DFT results

* interstitial O near the interface of SiO2 on Si(001) (model 3), 6.7 Å into the Si from interface 2, bonded to 2 Si at charge 0: HISS (remark: one site in one model; shallow levels aren't counted) stable defect charge state q from VBM to CBM of Si 0.00 e